{"formula": "clean Cu(111) surface", "case": "MoF6 adsorbed, 0.88 nm² periodic slab model", "xc": "r2SCAN+rVV10", "shortest adsorbate–surface F–Cu distance (F of the adsorbate, Cu of the surface) [Å]": 2.04, "adsorption-induced elongation of the molecule's longest-stretched Mo-F bond [%]": 9, "net Bader charge of the adsorbed molecule [e]": -0.95}